First-principles data

Task: estimate the HSE06 result for Na on Mg's site next to a vacancy of Mg in MgO (Fm-3m) (charge 0, spin 3/2, about Cs symmetry, nucleus: Mg with 6 O at 2.00 to 2.22 Å, 4.7 Å from the atom with the most spin) (remark: the isotropic part lacks core polarization).
Answer: smallest-magnitude principal value of the ²⁵Mg hyperfine tensor 1.37 MHz, intermediate-magnitude principal value of the ²⁵Mg hyperfine tensor 2.22 MHz and largest-magnitude ²⁵Mg A-tensor eigenvalue 2.23 MHz